Within r2SCAN+rVV10, the reaction O-H* + SiMe3Cl + NH3 → O-SiMe3* + NH3·HCl (first ligand exchange) on α-cristobalite SiO2(101) with 4.9 single silanols per nm² (1.63 nm² cell) (remark: this method missed its lab check on barriers; a higher saddle may lie on the way; the saddle covers only a later part of the step) is found to have a forward barrier from the beginning of the reaction path of 1.13 eV, a ΔE‡ measured from the infinitely separated reactants of -0.54 eV and an Eb,rev referenced to the adsorbed products of 1.25 eV. ZrNi2Si2 (I4/mmm) (r2SCAN structure) was studied in DFT-r2SCAN, where its resistivity–mean free path product for transport along a, constant-λ approximation equals 11.7 ×10⁻¹⁶ Ω m², its (ρ₀λ)_c, constant mean free path equals 7.21 ×10⁻¹⁶ Ω m² and its resistivity-mean free path product ρλ in the constant-λ approximation (from the orientationally averaged conductivity) equals 9.69 ×10⁻¹⁶ Ω m². Within optB88-vdW//r2SCAN+rVV10, RuO4 adsorbed on a full inhibitor layer of (dimethylamino)trimethylsilane (bound by SiMe3(NMe2) → SiC5H14N* + ½ H2; 1.9 per nm²), less one molecule per cell, on pristine Ru(0001) (slab cell with a surface area of 1.57 nm²) (remark: not checked against measurements) is found to have a molecular ΔE_ads (negative for binding) of -3.95 eV. Cu(110) with one Cu atom 2.5 Å below the surface replaced by In was studied in RPBE on rescaled rev-vdW-DF2 geometries (remark: the same calculation in rev-vdW-DF2 missed its lab check on pure metals), where its reaction energy of In-for-Cu substitution by InH3 gas, with 3/2 H2(g) and solid Cu as by-products equals -1.31 eV and its segregation energy E_seg with respect to the same type of site at a depth of 3.7 Å (negative if this site is favoured) equals 0.02 eV. Within r2SCAN on r2SCAN+rVV10 geometries, the adsorbed product of the step O-H* + ZnEt2 → O-ZnEt* + C2H6 on hydroxylated α-Al2O3(0001) surface with 15.3 bridging OH groups per nm² (adsorption density 0.73 nm⁻²) (remark: the product may have lower forms) is found to have an adsorbate-induced vacuum level shift relative to the adsorbate-free surface of 0.47 eV. polar orthorhombic HfO2 (space group 29) with cation-site Mg at 3.12% and compensating O vacancies on 1.56% of the O sublattice (one Hf31MgO63 quasi-random supercell as a single-domain (111) film, equibiaxial strain of -3%, Voigt axes set with 1 on the long axis and 3 on the polarization vector counted from the fluorite structure) was studied in DFT-PBEsol (remark: not checked against measurements), where its effective piezoelectric coefficient d33,f of a clamped film along the film normal equals -3.40 pm/V. the reaction Mo(N(CH3)2)* → Mo(CH3NCH2)* + H* on Mo(111) was studied in RPBE//rev-vdW-DF2 (remark: the barrier may be too low, as DFT didn't follow the whole path), where its activation energy (Ea) relative to the adsorbed reactant state equals 0.62 eV. rock salt GaN with Mg on 4.17% of the cation sites and Zr on 4.17% of the cation sites (stress-free, one quasi-random Ga44Mg2Zr2N48 cell) was studied in HSE06 on r2SCAN+rVV10 geometries (remark: not checked against measurements), where its valence band top measured from that of the wurtzite phase, using anion alignment equals 0.21 eV and its ΔEc relative to wurtzite (anion-aligned) equals -1.03 eV. Within ωB97M-V/SMD//B3LYP-D4 with no outer waters, the aqueous [SnCl(OH)3(H2O)2] complex (singlet with a distorted octahedral ligand arrangement) is found to have an E(HOMO) of -10.717 eV, a lowest unoccupied molecular orbital (LUMO) energy (state may be diffuse) of 0.124 eV, a continuum solvation energy of -152.3 kJ mol⁻¹ and a dipole moment of 9.71 D. wurtzite-type Al0.83Sc0.17N with yttrium substituted on 16.7% of the cation sites (fully relaxed, single Al32Sc8Y8N48 SQS) was studied in DFT (LDA) (remark: the same calculation in r2SCAN+rVV10 missed its lab check), where its kt² equals 19.8 %. An O atom (bonded to 3 In and 1 Zn; to 2 In and 2 Zn without the defect; 2.92 Å from the defect) at an O vacancy holding one H (charge -1; as H on metal; the missing O was bonded to 2 In, 1 Ga and 1 Zn; nearest metals In at 1.6 Å, In at 2.0 Å, Zn at 2.2 Å, Ga at 3.3 Å and Ga at 3.4 Å) in amorphous InGaZnO4 was studied in LAK on r2SCAN geometries (remark: such values missed their lab check; a learned potential made the glass; metals trap two of the electrons, and in HSE06 such forms are almost never as stable as charge +1), where its oxygen-17 quadrupolar coupling C_Q equals -2.24 MHz. Within RPBE//r2SCAN+rVV10, the etch step (*Si)Si(OH)3 → *Si(OH) + Si(OH)2(g) (Si(OH)2 leaving) on Si(111):H (1 H per top Si) (1.15 nm² slab model) (remark: r2SCAN+rVV10 missed its lab check on desorption) is found to have an energy of reaction to form the isolated products of 1.46 eV. Within optB88-vdW//rev-vdW-DF2, the reaction 3 AlH(CH3)2(g) + CoCl2(g) → CoAl(s) + 2 AlH(CH3)Cl(g) + 1/2 H2(g) + 4 CH3(g) (remark: this method missed its lab check, putting depositions too far uphill) is found to have a ZPE-uncorrected reaction energy (electronic energies only) of 1.83 eV, a thermodynamic driving force as ΔG of reaction at 200 °C, each gas at 1 bar of 0.27 eV, a thermodynamic driving force as ΔG of reaction at 300 °C, each gas at 1 bar of 0.01 eV and a thermodynamic driving force as ΔG of reaction at 400 °C, each gas at 1 bar of -0.25 eV. N on the Al site (N_Al) in w-AlN (q = 0, point group Cs) was studied in PBEsol at r2SCAN's lattice, where its mean N–N distance (defect N to 3 neighbours) equals 1.535 Å. Within RPBE + defect scattering theory, substitutional Mg (Mg_Rh) in Rh (Fm-3m) is found to have a Δρ0/c in the dilute limit of 3.11 μΩ cm per at.%. Within ωB97M-V/SMD//B3LYP-D4, the first transition state in the aqueous cleavage of the Si-C bond of SiF3-CH(SiH3)2 (a cluster model of SiC or SiCO) by water (3 further explicit waters, in pure water, associative path; at this point: 2 Si-O bonds form) is found to have a Si-C WBO (bond to leaving group) of 0.77, a q_IAO(central Si) of 1.90 e and an IAO charge on the leaving C of -1.28 e. polar orthorhombic (Pca21) ZrO2 with Se on 1.56% of the anion sites (variable-cell relaxation to zero stress, Zr32O63Se supercell) was studied in r2SCAN+rVV10 (remark: not checked against measurements), where its bulk modulus (Voigt–Reuss–Hill average) equals 203 GPa and its polycrystalline shear modulus in the Hill approximation equals 103 GPa. Within PBEsol on r2SCAN+rVV10 geometries, a free-standing (0001) film of 4 cation layers cut from hexagonal (P-3m1) La2O3 (hkl for a 3.9 × 3.9 × 6.1 Å cell, 2×2 in-plane cell, +3 H2O per face per 53 Å²) (remark: the same calculation in r2SCAN+rVV10 missed its lab check; the film left that phase as it relaxed, and what it became depends on the search; the phase may yet survive in DFT) is found to have an integral adsorption energy per H2O, starting from the uncovered film (negative for exothermic uptake) of -1.342 eV. An O atom (bonded to 3 In and 1 Ga at 1.94 to 2.55 Å) in amorphous In-Ga-Zn oxide (In:Ga:Zn = 4:1:1) (defect-free, quenched sample 4) was studied in r2SCAN with semicore states (remark: such values missed their lab check; a learned potential made the glass), where its oxygen-17 quadrupolar coupling C_Q equals 3.03 MHz. Within ωB97M-V//ωB97X-D3(BJ), the reaction IrH(CO)4(g) + SiH4(g) → Ir(SiH3)(CO)4(g) + H2(g) (remark: not checked against measurements) is found to have a molar reaction enthalpy ΔrH at T = 298 K of -21.7 kJ mol⁻¹, a reaction free energy ΔG at 100 °C and 1 bar of -13.5 kJ mol⁻¹, a reaction free energy ΔG at 200 °C and 1 bar of -11.2 kJ mol⁻¹, a reaction free energy ΔG at 300 °C and 1 bar of -9.0 kJ mol⁻¹ and a reaction free energy ΔG at 400 °C and 1 bar of -7.1 kJ mol⁻¹. Within RPBE, an isolated Ir adatom at the B-type step (triangular microfacet) on Co(0001) (remark: the same calculation in r2SCAN+rVV10 missed its lab check on barriers; the adatom is metastable, as it's lower once it enters or rearranges the surface; it may sink or react before it hops) is found to have a hopping activation energy on the upper side of the step, on the terrace of 0.111 eV and a hopping activation energy along the base of the step of 0.530 eV. gaseous IrFCl⁻ (triplet, anion of: chlorofluoroiridium) was studied in ωB97X-D3(BJ), where its Ir Hirshfeld charge equals -0.26 e, its F Hirshfeld charge equals -0.36 e, its Cl Hirshfeld charge equals -0.38 e, its Hirshfeld atomic spin population of iridium equals 1.74, its Hirshfeld atomic spin population of fluorine equals 0.12 and its Hirshfeld atomic spin population of chlorine equals 0.14. dissociative electron ionisation of an isolated GeH3(OH) molecule giving neutral GeH2(OH), H⁺ and 2 outgoing electrons was studied in PBE0-D3(BJ)//ωB97X-D3(BJ) (remark: not checked against measurements), where its minimum energy thermochemically required for the reaction at 0 K equals 17.01 eV. Interstitial C (C_i) in diamond-cubic Ge was studied in DD-RSH-CAM, where its nearest-neighbour C–Ge distance, charge state +1 equals 1.87 Å, its nearest-neighbour C–Ge distance, charge state 0 equals 1.87 Å and its nearest-neighbour C–Ge distance, charge state -1 equals 1.90 Å. Within CCSD(T)//ωB97X-D3(BJ), the gas-phase dissociation AsH2(OEt) → AsH(OEt) + H (remark: not checked against measurements) is found to have a bond dissociation energy D_0 of 2.99 eV. an excess Cu atom in non-crystalline Hf41Si11N48 (relaxed from the largest voids, site-averaged) was studied in RPBE on r2SCAN geometries (remark: the same calculation in r2SCAN missed its lab check; a learned potential made the glass; other atoms move most in some hops; some hops don't start from their lowest state; single hops understate the barrier to diffusion), where its lowest barrier for a single hop equals 0.74 eV and its solution energy at the saddle point of the lowest-barrier hop, relative to bulk Cu equals 1.43 eV. Within rev-vdW-DF2//r2SCAN+rVV10, the reaction OH(surface) + 1/2 Cl2(g) → Cl(surface) + 1/2 O2(g) + 1/2 H2(g) on amorphous HfO2 with 6.7 OH per nm², after replacing 5.0 OH per nm² by Cl (1.20 nm² cell) (remark: not checked against measurements; a rebuilt layer, which a real surface needn't reach; one patch of a glass that a learned potential made) is found to have an average ΔE of reaction over the coverage range from zero to the present coverage of 1.33 eV. Within r2SCAN+rVV10, polar orthorhombic Hf0.5Zr0.5O2 (space group 29) with cation-site Ca at 3.12% and compensating O vacancies on 1.56% of the O sublattice (ε = 0% (biaxial), (001) film, Zr16Hf15CaO63 SQS supercell, uniform P reversal, oxygen moving across the cation planes via a Pbcm structure) (remark: this method missed its lab check; real films switch at far lower fields) is found to have an intrinsic coercive field for forward switching, from the steepest slope of the energy path of 16.9 MV/cm and a homogeneous-switching coercive field from the path's steepest slope, backward of 16.9 MV/cm. Ti(cyclo[CCHCHCHCH])Cp adsorbed on Si-terminated C49-TiSi2(021) (axes a < c < b) was studied in r2SCAN+rVV10//rev-vdW-DF2 (remark: the same calculation in rev-vdW-DF2 missed its lab check), where its formation energy relative to Ti(s), CH4(g) and H2(g) equals 9.27 eV. The B-Na pair (B_Mg–Na_Mg) in MgO (Fm-3m) (charge 0, Cs symmetry, local vibrational mode: the highest of 4) was studied in DFT-r2SCAN, where its fractional contribution of the defect's boron atom to the kinetic energy of the mode equals 0.75, its KE(O)/KE(mode) for O at 1.40 Å from defect B (higher ratio of 2 such atoms) equals 0.11, its kinetic energy distribution (KED) fraction for the more weakly contributing of 2 O atoms located 1.40 Å from the defect B equals 0.11 and its angle of the mode eigenvector to a ⟨110⟩ axis at the defect's boron atom equals 0 deg. Within RPBE-D3(0) on r2SCAN+rVV10 geometries, one NH3 molecule on free-standing monolayer h-BN with a six-atom hole (one ring) whose 6 rim atoms each carry one H (remark: r2SCAN+rVV10 missed its lab check on the few such cases measured; the molecule pulls one of the sheet's atoms from its place; one such state, which may not be the lowest) is found to have an energy relative to the free gas (chemisorbed) of -0.30 eV. Within DFT-r2SCAN, an In atom (bonded to 5 O; 3.58 Å from the defect) at an O vacancy (charge +2; the missing O was bonded to 1 In and 2 Ga; nearest metals Ga at 2.1 Å, In at 2.3 Å, Ga at 2.8 Å, In at 3.4 Å and Ga at 3.4 Å) in indium gallium oxide (amorphous, 3 In per 1 Ga) (remark: not checked against measurements; a learned potential made the glass; includes a lasting rearrangement of the glass; without the cell's charged background, about 0.2 eV higher per unit of positive charge; with the core hole its sign may differ) is found to have an initial-state ΔBE(In 1s) vs. the In mean in the defect-free film of 0.38 eV and a change in the atom's initial-state In 1s binding energy on introducing the defect of -0.02 eV.